Computed values

| Formula | Symmetry | Method | Result |
|---|---|---|---|
| GaAu5Sb | P4/mmm, #123 | r²SCAN | interband ε2 (3 eV) 7.6; interband ε2 (5 eV) 5.3 |
| Ir3Ru | Pm-3m, #221 | r²SCAN | interband ε2 (0.5 eV) 46; interband ε2 (0.75 eV) 51; interband ε2 (1 eV) 49; interband ε2 (1.25 eV) 41; interband ε2 (1.5 eV) 40; interband ε2 (2 eV) 40 |
| Y3Ag3In8 | Immm | r²SCAN | interband ε2 (3 eV) 17; interband ε2 (5 eV) 5.0 |
| AlIn5Y6 | Cmmm, #65 | r²SCAN | interband ε2 (3 eV) 12; interband ε2 (5 eV) 5.3 |
| PtTa4Si | P4/mcc, #124 | r²SCAN | interband ε2 (0.5 eV) 74; interband ε2 (0.75 eV) 42; interband ε2 (1 eV) 35; interband ε2 (1.25 eV) 30; interband ε2 (1.5 eV) 24; interband ε2 (2 eV) 27 |
| AlHf6P2 | P-62m, #189 | r²SCAN | interband ε2 (3 eV) 12; interband ε2 (5 eV) 11 |
| AuPdCs2Br6 | I4/mmm, #139 | r²SCAN+rVV10 | interband ε2 (3 eV) 0.85; interband ε2 (5 eV) 0.73 |
| TiPt5Zn2 | I4/mmm | r²SCAN | interband ε2 (3 eV) 25; interband ε2 (5 eV) 5.9 |
| Pd3NiSe4 | P42/m, #84 | r²SCAN | interband ε2 (3 eV) 12; interband ε2 (5 eV) 7.2 |
| GaZrRu2 | P4/mmm, #123 | r²SCAN | interband ε2 (0.5 eV) 35; interband ε2 (0.75 eV) 19; interband ε2 (1 eV) 7.6; interband ε2 (1.25 eV) 10; interband ε2 (1.5 eV) 13; interband ε2 (2 eV) 13 |
| Zn2Pt4Y3 | C2/m, #12 | r²SCAN | interband ε2 (3 eV) 13; interband ε2 (5 eV) 6.1 |
| PtNi9Ti2 | P4/mmm, #123 | r²SCAN | interband ε2 (3 eV) 19; interband ε2 (5 eV) 7.2 |
| InPd2Mg3La3 | P-62m, #189 | r²SCAN | interband ε2 (3 eV) 9.9; interband ε2 (5 eV) 6.5 |
| FeLaGeN | P4/nmm, #129 | r²SCAN | interband ε2 (3 eV) 11; interband ε2 (5 eV) 8.2 |
| Rh7Ca4Sb6 | Im-3m, #229 | r²SCAN | interband ε2 (3 eV) 8.9; interband ε2 (5 eV) 6.0 |
| Ga2Ag2Mg5 | C2/m, #12 | r²SCAN | interband ε2 (3 eV) 9.9; interband ε2 (5 eV) 1.9 |